When a step running parallel to [011] on Al-terminated (100) terraces of RuAl (ruthenium aluminide) [Pm-3m] (unreconstructed, one layer high, from the vicinal (6 -1 1) surface with terraces 12.6 Å wide, second lowest-energy edge termination in PBEsol at midway chemical potentials, whose least coordinated atom is Al with 4 neighbours, with 1 more Al atom per period than the crystal and its terraces would have) is calculated with PBEsol (remark: the same calculation in r2SCAN+rVV10 missed its lab check), the step energy per repeat unit at the midpoint of the pure-element chemical potential limits is 1872 meV, the ledge energy per unit length at the centre of the chemical potential window set by the pure elements is 444.6 meV/Å, the formation energy per step period at the chemical potential of elemental ruthenium is 2486 meV and the formation energy per step period at the chemical potential of elemental aluminum is 1258 meV. When the reaction O-[C3H9Si]* + HfCp2Cl2 → O-Hf(C5H5)2Cl* + [C3H9Si]Cl (HfCp2Cl2 = dichlorobis(cyclopentadienyl)hafnium) at a full inhibitor layer of (dimethylamino)trimethylsilane (bound by SiMe3(NMe2) + H* → SiC3H9* + C2H7N; 2.8 per nm²) on OH-terminated amorphous SiO2 (4.1 OH nm⁻²) (1.45 nm² surface unit cell, gas-phase pressure of 10 Pa) is calculated with transition-state theory on ωB97M-V//r²SCAN+rVV10 (remark: not checked against measurements; a higher saddle may lie on the way; one patch of a glass that a learned potential made; the slab has a lower form; with estimated vibrations), the log10(r_net / s⁻¹) per site at 150 °C, competing reactions neglected is -24.5, the log10(r_net / s⁻¹) per site at 250 °C, competing reactions neglected is -20.4 and the log10(r_net / s⁻¹) per site at 350 °C, competing reactions neglected is -17.6.